trigonal LaSc2NO2 in P-3m1, Vac_{Sc} (q = 0), 24-atom simulation cell, with respect to the elemental phases
functional: DFT (LDA)
remark: doubtful: it includes the strain energy of another functional's geometry
E_f: 5.03 eV

rhombohedral Fe3IrSi4 in R3, Vac_{Si} (q = 0) (next to 5 Fe, 2 Ir and 6 Si), 32-atom simulation cell, with respect to the elemental phases
functional: DFT-PBEsol
E_f: 2.58 eV

vacancy-ordered double perovskite Rb2TiBr6, Br_{i} (q = 0), 36-atom supercell
functional: vdW-DF-cx
remark: doubtful
total spin moment per cell: 0.000 μB
maximum spin magnetic moment on a single atom: 0.001 μB

hexagonal Sc2GeN(10-10) slab in P6_3/mmc, 13.9 Å thick film
functional: DFT (r2SCAN)
remark: doubtful: the cell's symmetry or starting geometry may have kept it from a lower structure
surface energy γ: 1.91 J/m2

In3GaAs4 in P3m1, (11-20) surface, 6.3 Å film
functional: DFT-PBEsol
surface energy γ: 0.51 J/m2

orthorhombic NbVMo3(001) slab in Cmcm, 6.6 Å thick film
functional: PET-OMAD-S (machine-learned potential)
surface energy γ: 2.82 J/m2

Zr2AgIn in I4/mmm, Ga substituting for In, 1 in 8
functional: DFT-PBEsol
energy of substitution: -0.30 eV

V2PdCu in P4/mmm, neutral Cu vacancy, 32-atom cell
functional: SCAN+rVV10
average DOS within approximately ±0.4 eV of the Fermi level: 0.935 states/eV per atom

orthorhombic V3Cu(010) slab in Cmmm, 5.8 Å thick film
functional: DFT (r2SCAN)
average nearest-neighbour interatomic distance: 2.455 Å
slab thickness between the outermost nuclei: 3.953 Å
minimum interatomic distance: 2.420 Å

monoclinic Sr2Pt2Sn(010) slab in C2/c, 8.9 Å thick film
functional: DFT (r2SCAN)
surface energy γ: 1.01 J/m2

Al3As2Sb in Pmn21, (010) surface, 12.4 Å film
functional: TASK
ionisation energy: 5.32 eV

cubic IrRhZnGa in F-43m
functional: rev-vdW-DF2
remark: doubtful: it includes the strain energy of another functional's geometry
formation enthalpy: -0.41 eV per atom

CsRbOsO4 in I-4, (100) surface, 16.6 Å film
functional: HSEsol+SOC
ionisation energy: 5.09 eV

MgLaRhSi2 in I-4m2, Bi substituting for Si, 1 in 10
functional: DFT (r2SCAN)
cell parameter a: 4.218 Å
unit-cell edge length c: 10.96 Å
⟨dNN⟩ (dopant site, 5-fold coordination): 2.804 Å
change in average atomic volume: 3.446 %

rhombohedral ordered Mg1.5Zn0.5GeO4 in R-3m
functional: DFT (r2SCAN)
cell parameter a: 5.865 Å
unit-cell edge length c: 14.24 Å

rhombohedral MgTiF6 in R-3, Ga_{Ti}, site fraction 1/4
functional: DFT (r2SCAN)
cell parameter a: 5.259 Å
unit-cell edge length c: 13.36 Å
⟨dNN⟩ (dopant site, 6-fold coordination): 1.880 Å

rhombohedral TiGaF6 in R-3, Cu_{i} (q = 0), 32-atom supercell
functional: DFT-PBEsol
average DOS within approximately ±0.4 eV of the Fermi level: 0.313 states/eV per atom
spin polarization near the Fermi level: 95.34 %
total spin moment per cell: 3 μB
maximum spin magnetic moment on a single atom: 0.687 μB

tetragonal La2Ta2O5Se2 in I4/mmm
functional: vdW-DF3-opt2
remark: doubtful: the average over energy may be far from the value at the Fermi level itself, and can even change the other way
average DOS within approximately ±0.4 eV of the Fermi level: 0.344 states/eV per atom

orthorhombic Cu3BiSe4 in Pmn2_1
functional: DFT-PBEsol
lowest ω_opt(Γ) (< 0 if imaginary): 24.76 cm^-1

orthorhombic MgPt2Ga in Fmmm
functional: hybrid DFT (HSE06)
average DOS within approximately ±0.4 eV of the Fermi level: 0.194 states/eV per atom

HgTl, (110) film, roughly 11 angstroms thick
functional: hybrid DFT (HSE06)
remark: doubtful
average DOS within approximately ±0.2 eV of the Fermi level: 0.408 states/eV per atom

Sc4SbTe3 in C2/m
functional: MS-B86bl
average DOS within approximately ±0.4 eV of the Fermi level: 0.659 states/eV per atom

monoclinic TiCu7Al5 in C2
functional: DFT (r2SCAN)
average DOS within approximately ±0.4 eV of the Fermi level: 0.338 states/eV per atom

orthorhombic Pb5Sn3S8 in Pmm2, Sn_{Pb} (q = 0) (site 1 of 4), 32-atom supercell
functional: hybrid DFT (HSE06)
remark: doubtful: the cells may differ in a second way, such as a distortion that only some of them made, so their differences needn't come from the stated change
computed largest spacing between adjacent energy levels near the Fermi level: 0.456 eV
computed occupied-unoccupied gap: 0.456 eV

6R-CaSi2 in R-3m, neutral Ca vacancy, 24-atom cell
functional: revTPSS
remark: doubtful
average DOS within approximately ±0.4 eV of the Fermi level: 0.195 states/eV per atom

tetragonal CoPtNi2(100) slab in I4/mmm, 9.0 Å thick film
functional: optB86b-vdW
workfunction: 5.20 eV

Ba2S in P4/nmm, neutral Ba vacancy (13-fold site), 24-atom cell, S-rich
functional: PET-OMat-S (machine-learned potential)
E_f: -1.29 eV

tetragonal V4Cr5 in I4/mmm
functional: DFT (LDA)
average DOS within approximately ±0.2 eV of the Fermi level: 0.732 states/eV per atom

Fe2Ir3Zn in P4/mmm, (110) surface, 5.7 Å film
functional: DFT-PBEsol
workfunction: 5.13 eV

trigonal BaSbAs(11-20) slab in P3m1, 7.2 Å thick film
functional: r2SCAN+SOC
average DOS within approximately ±0.2 eV of the Fermi level: 0.433 states/eV per atom

monoclinic ordered W0.4Mo0.6Se2 in Cm
functional: r2SCAN-L
remark: doubtful: it includes the strain energy of another functional's geometry
formation enthalpy: -0.66 eV per atom

trigonal Ba2SrBi2 in P-3m1
functional: DFT (r2SCAN)
remark: doubtful
conduction-band effective mass: 0.14 mₑ